Simulation summary

With GGA-PBEsol, we obtain for MgScZr (space group I4mm, tetragonal) an electron-phonon resistivity at 300 K of 38.5 micro-ohm cm. Calculations on Mg2ScPd3 (space group P4/mmm, tetragonal) ([110] axis strained uniaxially by +3%) with sX-LDA yield a DOS within ~0.2 eV of E_F of 0.408 states/eV per atom.